With HSE06 on r²SCAN geometries, we obtain for a Zn atom (with a share of the trapped electrons; neighbours O at 1.95, 1.99 and 2.11 Å; nearest metal Zn at 2.52 Å; 2.46 Å from the defect) at an O vacancy holding one H (charge -1; as H on metal; the missing O was bonded to 1 Ga and 3 Zn; nearest metals Zn at 2.0 Å, Ga at 2.2 Å, Zn at 2.5 Å, Zn at 2.5 Å and Zn at 2.7 Å) in amorphous InGaZnO4 of low density (5.53 g/cm³) (remark: such values missed their lab check; a learned potential made the glass; it may ionize in a larger cell; metals trap two of the electrons, and in HSE06 such forms are almost never as stable as charge +1) a ⁶⁷Zn quadrupole coupling C_Q (eQV_zz/h) of 32.0 MHz and an electric field gradient asymmetry parameter of 0.36. With transition-state theory on optB88-vdW//r²SCAN+rVV10, we obtain for the reaction O-[C3H9Si]* + Hf(OiPr)4 → O-Hf(OiPr)3* + [C3H9Si]OiPr (Hf(OiPr)4 = tetraisopropoxohafnium) at a full inhibitor layer of (dimethylamino)trimethylsilane (bound by SiMe3(NMe2) + H* → SiC3H9* + C2H7N; 2.8 per nm²) on OH-terminated amorphous SiO₂ (4.1 OH nm⁻²) (1.45 nm² cell, gas at 10 Pa) (remark: not checked against measurements; an unconfirmed saddle; one patch of a glass that a learned potential made; the separated products may be too high; the slab has a lower form; with estimated vibrations) a log10 of the net rate per site in s⁻¹ at 150 °C, ignoring competing reactions of -17.9, a log10 of the net rate per site in s⁻¹ at 250 °C, ignoring competing reactions of -15.7 and a log10 of the net rate per site in s⁻¹ at 350 °C, ignoring competing reactions of -14.2. With BEEF-vdW on rev-vdW-DF2 geometries, we obtain for an ordered monolayer of the alkyne C20H38 (R-C≡CH → RCC* + ½ H2, R = octadecyl) on bare (0001)-oriented ruthenium surface (remark: not checked against measurements; a small difference, which magnifies errors) an incremental reaction energy per added molecule (3.97 → 4.54 nm⁻², negative if exothermic) of -1.8 eV and an incremental reaction energy per added molecule (4.54 → 5.29 nm⁻², negative if exothermic) of -4.6 eV. Calculations on tetrakis(dimethylamido)hafnium adsorbed on a full inhibitor layer of hexamethyldisilazane (bound by SiMe3(NHSiMe3) + H* → SiC3H9* + SiC3H11N; 2.5 per nm²), less one molecule per cell, on OH-terminated amorphous HfO₂ (6.7 OH nm⁻²) (1.19 nm² cell, gas at 10 Pa) with transition-state theory on rev-vdW-DF2//r²SCAN+rVV10 (remark: not checked against measurements; one patch of a glass that a learned potential made; with estimated vibrations) yield a common logarithm of the fraction of sites occupied by the intact molecule at equilibrium at 250 °C, disregarding reactions of -7.4. With r²SCAN ΔSCF, we obtain for the B_Si-Ge_Si complex in diamond cubic Si (charge -1, atom: Si with 1 B at 2.07 Å and 3 Si at 2.38 to 2.39 Å, 2.1 Å from the defect) (remark: such values missed their lab check; one k-point can split like atoms by about 0.3 eV; the frozen core may make Si's shifts 10 to 20% too large) a Si 2p core-level binding energy shift from the defect-free crystal of -0.33 eV, a Si 2p BE shift due to initial-state effects, relative to the perfect lattice of -0.35 eV and a final-state term of the Si 2p CLS (referenced to the defect-free bulk) of 0.02 eV. Calculations on gaseous Pt(CO)2(CNMe) (name: dicarbonyl(methyl isocyanide)platinum) with ωB97M-V//ωB97X-D3(BJ) yield a weight of Pt-centered 5d orbitals in the vertical-ionization hole orbital of 53 %, a weight of C-centered 2s orbitals in the vertical-ionization hole orbital of 14 %, a weight of C-centered 2p orbitals in the vertical-ionization hole orbital of 13 %, a weight of N-centered 2p orbitals in the vertical-ionization hole orbital of 8 %, a weight of O-centered 2p orbitals in the vertical-ionization hole orbital of 6 % and a fraction of the vertically ionized orbital outside the occupied free-atom shells of 5 %. With ωB97M-V//ωB97X-D3(BJ), we obtain for the gas-phase dissociation IrMe⁻ → Ir⁻ + CH3 (remark: not checked against measurements) a dissociation energy at 0 K of 2.43 eV. With r2SCAN meta-GGA, we obtain for the asymmetric 48.9° grain boundary (1 -4 0)/(-10 -2 7) (Σ51) in fcc Ir (remark: not checked against measurements) an excess energy of the grain boundary per unit area of 1.89 J/m².